First-principles data

Crystal; Symmetry; System; Method; Remark; Result
4H-SiC; P63mc; F on C's site next to Sc on Si's site, 4H polytype, charge +2, on the C site with 4 Si at 1.88 to 1.90 Å and the Si site with 4 C at 1.88 to 1.89 Å; r2SCAN; -; "Bader charge of Si (one atom 2.4 Å from the defect's centre) 2.78 e; Bader charge of C (one atom 2.6 Å from the defect's centre) -2.61 e; Bader charge of C (one atom 2.7 Å from the defect's centre) -2.59 e; Bader charge of Si (mean over 2 atoms 2.7 Å from the defect's centre) 2.65 e; Bader charge of C (one atom 2.8 Å from the defect's centre) -2.60 e; Bader charge of C (one atom 2.9 Å from the defect's centre) -2.71 e"
clean Si(111)-(2×2) adatom–rest-atom surface; -; "surface Si atom (bonded to 3 Si, and to C of the adsorbate; 1.1 Å below the adsorbate-free surface's top heavy atom) beside reacted AlMe3 (split into C2H6Al (on Si) and CH3 (on Si)), adsorption density 0.65 nm⁻²"; r²SCAN on r²SCAN+rVV10 geometries; "the real surface's full reconstruction is left out; other products may be lower"; "Bader charge of Si (ground state) 0.84 e; Bader charge of Si (with the core hole, counting its charge) -0.67 e"
tungsten silicide (WSi2); I4/mmm, #139; substitutional Si on the W site at a stacking fault on the (110) plane, fault vector 1/4[1-11]; r2SCAN; -; "Bader charge of Si (far from the fault) 0.03 e; relaxation volume (far from the fault) 3.4 Å³"
pristine β-Si3N4(0001); -; "surface Si atom (bonded to 3 N, and to Ru of the adsorbate; 0.2 Å below the adsorbate-free surface's top heavy atom) beside intact adsorbed Ru(EtCp)2, adsorption density 0.67 nm⁻²"; r²SCAN on r²SCAN+rVV10 geometries; "the surface is metastable, as it has a lower form; partly dissociated, with a bond stretched by over 18%"; "Bader charge of Si (ground state) 2.50 e; Bader charge of Si (with the core hole, counting its charge) 2.11 e"
α-aluminum(III) oxide; -; (Ga_Al–Si_Al) defect complex, charge -1, atom: Si with 6 O at 1.79 to 1.86 Å, part of the defect; r2SCAN; -; Bader charge of Si (ground state) 3.24 e
F-terminated amorphous SiO2 (4.1 F nm⁻²); -; "surface Si atom (bonded to 4 O, and to N of the adsorbate; 1.4 Å below the adsorbate-free surface's top heavy atom) beside intact adsorbed HNMe2, adsorption density 0.69 nm⁻²"; r²SCAN on r²SCAN+rVV10 geometries; "one small patch, and a learned potential made the glass; the surface is metastable, as it has a lower form"; "Bader charge of Si (ground state) 3.22 e; Bader charge of Si (with the core hole, counting its charge) 3.34 e"
Ir(111)-(2×2) with 0.25 ML of O in fcc sites; -; Si atom (bonded to 3 H and Cl) of intact adsorbed SiH3Cl, adsorption density 0.98 nm⁻²; r²SCAN on r²SCAN+rVV10 geometries; at best metastable, as a reacted form is lower; "Bader charge of Si (ground state) 2.64 e; Bader charge of Si (with the core hole, counting its charge) 1.64 e; adsorbate's gain of Bader electrons with the core hole (which overstates the charge transfer) 0.53"
germanium-I; -; (N_Ge–Si_Ge) defect complex, at the measured lattice, charge +1, atom: Si with 1 N at 1.91 Å and 3 Ge at 2.47 Å, part of the defect; r2SCAN; -; Bader charge of Si (ground state) 0.87 e